DFT results

| compound | system | method | remark | oxygen-17 quadrupolar coupling C_Q [MHz] |
|---|---|---|---|---|
| InGaZnO₄ in a low-density amorphous state at 5.53 g/cm³ | O atom (bonded to 1 Ga and 2 Zn; 2.82 Å from the defect) at an O vacancy holding two H (charge 0; as two H on metals; the missing O was bonded to 1 Ga and 2 Zn; nearest metals Zn at 1.7 Å, Ga at 2.2 Å, Zn at 2.6 Å, Zn at 3.3 Å and Ga at 3.7 Å) | LAK on r²SCAN geometries | such values missed their lab check; a learned potential made the glass; includes a lasting rearrangement of the glass | 3.57 |